Computed values

compound  space group  functional  E_f [eV per atom]
Ti2S2SeTe  P3m1  PBE+D3(BJ)  -1.16
Al4C2Sn  R3m  PBE  0.08